Simulation summary

[SevenNet-l3i5 (machine-learned potential)] cubic Mo4GaSe8, (001) surface plane, 15.2 Å thick film: surface energy = 0.2 J/m²